Calculated properties

[G0W0 with the Bethe-Salpeter equation (from r2SCAN)] AlN (F-43m) (remark: estimated for the indirect exciton, with the direct one at 6.10 eV): theoretical optical bandgap at the G0W0/BSE level = 5.13 eV; vs expt.: band gap 5.34 eV (zinc blende, indirect)